Simulation summary

| Formula | Space group | System | Theory | Remark | Result |
|---|---|---|---|---|---|
| Fe4Co3 | R-3m | - | PBEsol+DMFT | - | largest paramagnetic-state d-shell local moment at long times 2.311 μ_B; largest instantaneous d-shell magnetic moment 2.622 μ_B |
| Hf$_4$Cu$_4$Ge$_2$Si$_2$BiSb$_3$ | No. 42 | - | DFT-PBEsol | - | ΔE$_f$ -0.31 eV per atom |
| YNi$_2$CuGa$_4$ | No. 166 | - | DFT-PBEsol | - | ΔE$_f$ -0.44 eV per atom |
| PtAg$_3$ | No. 221 | Bi$_{Ag}$ center, 1 in 24 | vdW-DF3-opt1 | doubtful: it includes the strain energy of another functional's geometry | energy of substitution -0.23 eV |